Computed values

crystal  system  theory  remark  energy of adsorption, negative when adsorption is favorable [eV]
HexSH adsorbed on bare Mo(110)  not dissociated, surface concentration 0.89E14 cm-2  vdW-DF2  the same calculation in r2SCAN+rVV10 missed its lab check; at best metastable, as a reacted form is lower in r2SCAN+rVV10  -1.26